Simulation summary

[DFT (r2SCAN)] Ni2Cu2AlIn [P3m1], 1 + 1 superlattice: density of states within about 0.4 eV of the Fermi level = 0.576 states/eV per atom